Calculated properties

When YTa2N4 (Cmcm) (temperature: 1300, phases: crystal) is calculated with DFT (r2SCAN), the DFT-MD volume of the crystalline solid at 1300 K is 12.08 Å³ per atom.